First-principles data

ordered W0.75Mo0.25Si2 in C2/m was studied in PBEsol, where its volume equals 13 Å³ per atom. Within SevenNet-l3i5 (machine-learned potential), Hg3PAs in P-6m2 (remark: without LO-TO splitting) is found to have a highest zone-center phonon frequency of 221 cm⁻¹. Within LDA, GeSi2N4 in Pm (at 1.5 GPa) is found to have a calculated band gap of 3.9 eV. Within LDA, Ni2ZrHfSi4 in Pm (under biaxial strain of -3% in the (001) plane) (remark: doubtful) is found to have an energy relative to the unstrained cell of 22.19 meV/atom.